cubic ZrOS(110)/tetragonal BaTiO₃(110) interface by r²SCAN+rVV10 → work of separation (WoS) 1.57 J/m², shortest distance across the interface 2.08 Å, potential step due to the interface dipole 1.99 eV
Cu(111)/W₂C(111) (ζ-Fe2N structure) interface by r²SCAN+rVV10 → interfacial cleavage energy 3.11 J/m², effective work of adhesion min(W_sep, 2γ_metal) 3.11 J/m², Young's contact angle 47.2 °, interfacial distance 1.63 Å
Pmmn Cu3Sn(100) on P42/mnm MoO2(101) by r²SCAN+rVV10 → work of separation (WoS) 1.71 J/m², shortest distance across the interface 1.99 Å
tetragonal NbP(103)/rhombohedral Sb₂Te₃(0001) interface by r²SCAN+rVV10 (remark: this method failed a lab check: work of separation) → work of separation (WoS) 0.558 J/m²
tetragonal MnGa(101)/cubic Na₂S(111) interface by r²SCAN+rVV10 (remark: this method failed a lab check: work of separation) → work of separation (WoS) 0.592 J/m²
α-Al(100)/trigonal BaMg₂P₂(10-11) interface, lattice match 3 by r²SCAN+rVV10 (remark: this method failed a lab check: work of separation) → work of separation (WoS) 0.807 J/m²
orthorhombic ScGe(111)/rhombohedral RbLuO₂(10-11) interface by r²SCAN+rVV10 (remark: this method failed a lab check: work of separation) → work of separation (WoS) 0.642 J/m²
pyrochlore Bi₂Ir₂O₇(111)/orthorhombic TiSi(001) interface by r²SCAN+rVV10 → work of separation (WoS) 3.12 J/m², shortest distance across the interface 1.71 Å, work function difference (Bi₂Ir₂O₇ minus TiSi) -0.0888 eV
orthorhombic SrN₆(001)/rock-salt MgO(100) interface by r²SCAN+rVV10 → work of separation (WoS) 0.415 J/m², shortest distance across the interface 2.33 Å, potential step due to the interface dipole 0.683 eV
tetragonal MoO₂(101)/α2-Ti₃Al(0001) interface by r²SCAN+rVV10 → work of separation (WoS) 5.16 J/m², shortest distance across the interface 1.91 Å
cubic Li₂S(110)/α-ZnAl₂S₄(110) interface, lattice match 2 by r²SCAN+rVV10 → work of separation (WoS) 0.631 J/m², shortest distance across the interface 2.21 Å, potential step due to the interface dipole -0.203 eV
rhombohedral RbIO₃(11-20)/cubic SiC₂N₄(100) interface by r²SCAN+rVV10 → work of separation (WoS) 0.911 J/m², shortest distance across the interface 1.69 Å, potential step due to the interface dipole -2.64 eV